Q: What does DFT-HSE06 give for Ag2S2Sr (No. 164)?
A: The calculated band-gap energy is 1.8 eV.

Task: estimate the MGGAC result for K2ZrPoO6 (P4/mmm) (P4/mmm order with 33% unlike pairs).
Answer: calculated band-gap energy 0.0 eV

Q: What does DFT-HSE06 give for In2Si2O7 (indium pyrosilicate) (No. 11) (+0.75% uniaxial strain parallel to [100])?
A: The calculated band-gap energy is 4.2 eV.

Q: What does DFT-HSE06 give for Nb2Ru3Ti2W (No. 123)?
A: The calculated band-gap energy is 0.0 eV.

Q: What does DFT-HSE06 give for ordered Ga0.6Al0.4P0.8Sb0.2 (No. 44)?
A: The calculated band-gap energy is 1.5 eV.

Task: estimate the DFT-HSE06 result for Nb2W2CN2 (P1).
Answer: calculated band-gap energy 0.0 eV

Q: What does BEEF-vdW give for CoNi5Pd3Pt (No. 6) (constrained to the Fe3CoPtNi5 lattice)?
A: The calculated band-gap energy is 0.0 eV.

Task: estimate the DFT-PBEsol result for MgInH5 (Immm).
Answer: calculated band-gap energy 1.0 eV

Q: What does DFT-HSE06 give for Zr2AuNiCu2In2 (P-4m2)?
A: The calculated band-gap energy is 0.0 eV.

Q: What does DFT-HSE06 give for BaO4Sn3 (No. 190)?
A: The calculated band-gap energy is 2.6 eV.

Q: What does PBEsol+SOC give for hexagonal dieuropium trioxide?
A: The calculated band-gap energy is 0.0 eV.
Experimentally, Eu2O3 (cubic, Ia-3) has a band gap of 4.3 eV.

Q: What does DFT-r2SCAN give for HfZr3Se6Te2 (P3m1) (at 4.5 GPa)?
A: The calculated band-gap energy is 0.0 eV.

Q: What does DFT-HSE06 give for Mn2N (Pnnm) (-1% biaxial strain in the (001) plane)?
A: The calculated band-gap energy is 0.0 eV.

Task: estimate the DFT-HSE06 result for Al2InGa5As7Sb (Pm) (-0.5% uniaxial strain along [001]).
Answer: calculated band-gap energy 0.5 eV

Task: estimate the DFT-HSE06 result for N3NbSr2 (No. 15) (biaxially strained by -1% in the (001) plane).
Answer: calculated band-gap energy 3.4 eV

Task: estimate the r2SCANh result for ordered ZnSe0.125S0.375Te0.5 (No. 5).
Answer: calculated band-gap energy 2.5 eV

Task: estimate the DFT-r2SCAN result for CaO6SnTe (No. 149) (+2% uniaxial strain parallel to [1-100]).
Answer: calculated band-gap energy 3.3 eV

Q: What does PBEsol+SOC give for TbPdAl5 (P4/mmm)?
A: The calculated band-gap energy is 0.0 eV.

Q: What does DFT-PBEsol give for CoFe3MnNi (No. 99) (ε_biax = +1.6% in the (001) plane, all other strains zero)?
A: The calculated band-gap energy is 0.0 eV.

Task: estimate the MGGAC result for CaCu2O3 (No. 59) (biaxially strained by +1% in the (001) plane).
Answer: calculated band-gap energy 0.0 eV

Q: What does DFT-r2SCAN give for CuKMgS2 (No. 13)?
A: The calculated band-gap energy is 2.7 eV.

Task: estimate the DFT-HSE06 result for Ir7La3Pd2 (No. 166).
Answer: calculated band-gap energy 0.0 eV

Task: estimate the DFT-HSE06 result for Cu3La3Sb4 (No. 220) (P = 4 GPa).
Answer: calculated band-gap energy 0.5 eV

Q: What does SCAN+rVV10 give for Al2CIr2Ni4 (No. 123)?
A: The calculated band-gap energy is 0.0 eV.